Calculated properties

- W monovacancy in a-W50Si20N30, site-averaged: r2SCAN (remark: not checked against measurements; a learned potential made the glass; sites were chosen for an easy hop of the host's atom) vacancy formation energy with μ_W = E_bulk(W) 1.31 eV
- amorphous In-Ga-Zn oxide (In:Ga:Zn = 3:1:2), Zn atom (bonded to 5 O at 1.88 to 2.45 Å), defect-free, quenched sample 4: LAK on r2SCAN geometries (remark: such values missed their lab check; a learned potential made the glass) ⁶⁷Zn quadrupole coupling constant (C_Q) -22.9 MHz
- the aqueous cleavage of the Si-O bond of Si(NHSiH3)2(OH)-OSiH3 (a cluster model of silicon oxynitride) by F⁻, 3 further explicit waters, etchant at 1 mol/L, associative path: ωB97M-V/SMD//B3LYP-D4 (remark: this method missed its lab check) Gibbs free energy of the reactant complex relative to the separated reactants at 25 °C 25.5 kJ/mol, relative Gibbs energy of TS1 (Si-F formation, 25 °C, separated reactants taken as zero) 41.2 kJ/mol, G(adduct intermediate) − G(separated reactants) at 25 °C 19.9 kJ/mol, ΔG(isolated reactants → transition state 2) for cleavage of the Si–O bond at 25 °C 68.7 kJ/mol, ΔG of the product complex vs. separated reactants (25 °C) 39.7 kJ/mol
- bare Ru(0001), reaction HfCp(NMe2)3 → C11H22HfN3* + H* (by C-H scission; HfCp(NMe2)3 = (cyclopentadienyl)tris(dimethylamido)hafnium) at a full inhibitor layer of iodoethane (bound by EtI → C2H4* + I* + ½ H2; 2.5 per nm²), less one molecule per cell,, 1.57 nm² cell, gas at 10 Pa: transition-state theory on optB88-vdW//r2SCAN+rVV10 (remark: not checked against measurements; with estimated vibrations) Arrhenius activation energy Ea with the adsorbed state as initial state, T = 250 °C 0.88 eV, log10(k/s⁻¹) from the adsorbed state at 250 °C 4.6, common logarithm of the rate coefficient for the reverse process (per second) at 250 °C 7.4, log10 γ (γ = reaction probability per collision) at 250 °C -1.0
- B-Ta2O5, Si(Ta) defect: r2SCAN nearest-neighbour Si–O distance, charge state +3 1.62 Å, off-centre displacement of the Si atom at charge +3 1.62 Å
- gas-phase dissociation BMe(NMe2)2 → B(NMe2)2 + CH3: B2GP-PLYP-D3(BJ)//ωB97X-D3(BJ) (remark: not checked against measurements) 0 K bond dissociation energy 4.17 eV
- zinc-blende InAs, Mg(In) defect, N_defect = 1e20 cm^-3, charge state -1, free-carrier scattering omitted: HSE06 (partly with r2SCAN force constants) + T-matrix and Boltzmann transport (remark: the same calculation in r2SCAN missed its lab check on dopants that give free carriers; the defect's scattering is probably a little low; the change in the bonds probably reaches beyond the atoms calculated) average phonon-defect relaxation rate 1/τ at 0.5 THz, force-constant change only 0.027 ns⁻¹, average phonon-defect relaxation rate 1/τ at 1 THz, force-constant change only 0.83 ns⁻¹, average phonon-defect relaxation rate 1/τ at 1.5 THz, force-constant change only 11 ns⁻¹, average phonon-defect relaxation rate 1/τ at 2 THz, force-constant change only 11 ns⁻¹
- bare TiN(100), bis(cyclopentadienyl)ruthenium adsorbed on a full inhibitor layer of butylphosphonic acid (bound by BuPO3H2 → PC4H10O3* + ½ H2; 5.6 per nm²), 1.78 nm² cell, gas at 10 Pa: transition-state theory on r2SCAN+rVV10 (remark: not checked against measurements; its electronic state is in doubt; with estimated vibrations) log₁₀ of the equilibrium fractional surface coverage of the undissociated molecule at 250 °C, reactions excluded -8.9
- tetragonal (P42/nmc) Hf0.5Zr0.5O2 doped with Sc on 6.25% of the cation sites, with compensating vacancies on 1.56% and uncompensated vacancies on 3.12% of the O sites, zero stress, one Hf15Zr15Sc2O61 special quasirandom structure (SQS): PBEsol (remark: the same calculation in r2SCAN+rVV10 missed its lab check; the tetragonal cell is distorted, and is tetragonal only on average) average clamped static dielectric constant 42.6, smallest principal component of the clamped static dielectric tensor 21.1, middle eigenvalue of the static dielectric tensor at fixed strain 50.2, highest principal static relative permittivity at constant strain 56.5
- diamond cubic Si, Ge(Si) defect, charge 0, atom: Si with 3 Si at 2.35 Å and 1 Ge at 2.40 Å, 2.4 Å from the defect: HSE06 ΔSCF on r2SCAN geometries (remark: such values missed their lab check; one k-point can split like atoms by about 0.3 eV; the frozen core may make Si's shifts 10 to 20% too large) Si 2p core-level shift relative to the perfect crystal 0.01 eV
- indium gallium zinc oxide InGaZnO4 [P2/m], Se(O) defect, ordered-cation cell, O site, neighbours 1 Ga + 3 In, d_avg = 2.15 Å, M = 0 μB (q = +6), M = 1 μB (q = +5), metastable at q = +6: HISS (remark: it has rearranged away from the named sites; the same atoms are lower as another defect; one charge is never the lowest (negative U); an unsure charge correction; one vibration describes it poorly; such values missed their lab check) SHR in charge state +6, from the geometry of charge state +5 63, effective vibrational energy ħΩ of the charge +6 state along the +6/+5 configuration coordinate 48 meV, effective vibrational energy ħΩ of the charge +5 state along the +6/+5 configuration coordinate 25 meV
- W(NtBu)2(NMe2)2 adsorbed on amorphous SiO2 with 4.1 OH per nm², 0.34 intact molecules per nm²: RPBE-D3//r2SCAN+rVV10 (remark: the same calculation in r2SCAN+rVV10 missed its lab check; one small patch, and a learned potential made the glass; the surface is metastable, as it has a lower form) adsorbate binding energy Eb (more negative = stronger binding) -1.32 eV
- wurtzite ZnO [P63mc], Pt on Zn's site, charge +1, spin 1/2, about Cs symmetry, nucleus: O with 4 Zn at 1.97 to 1.98 Å, 5.2 Å from the atom with the most spin, mean of 2 alike: HSE06 (remark: rough, as it's sensitive to the k-mesh) smallest-magnitude principal value of the ¹⁷O hyperfine tensor -2.70 MHz, ¹⁷O principal hyperfine coupling constant (middle by magnitude) -2.71 MHz, ¹⁷O HFC principal value Aii (greatest in magnitude) -6.14 MHz, A_iso^core(¹⁷O) 0.85 MHz
- amorphous In-Ga-O with In:Ga = 1:1, Ga atom (bonded to 3 O and 1 H; to 4 O without the defect; 1.72 Å from the defect) at an O vacancy holding two H (charge +2; as one H on metal and a hydroxyl; the missing O was bonded to 1 In and 2 Ga; nearest metals Ga at 1.8 Å, Ga at 1.9 Å, In at 2.4 Å, Ga at 3.4 Å and In at 3.8 Å): LAK on r2SCAN geometries (remark: such values missed their lab check; a learned potential made the glass) C_Q (e²qQ/h) of ⁷¹Ga -29.9 MHz
- diamond-cubic Ge [Fd-3m], interstitial Zn, net spin 0 μB at charge +2 and 1 μB at charge +1: r2SCAN (remark: one charge would lose its carrier to a band; such barriers missed their lab check, and real ones can be far lower) classical barrier for hole capture at charge state +1 (configuration-coordinate diagram) 0.51 eV, Marcus activation energy for hole capture by the defect in charge state +1 0.45 eV
- yttrium nickel boride YNiB4 [I4/mmm], at the r2SCAN equilibrium geometry: HSE06 + Boltzmann transport with a constant mean free path (remark: the same calculation in r2SCAN missed its lab check) apparent Hall density at T = 295 K based on the magnitude of the average RH 1.29 ×10²² cm⁻³, μH(295 K) per nm of mean free path 2.15 cm²/(V s)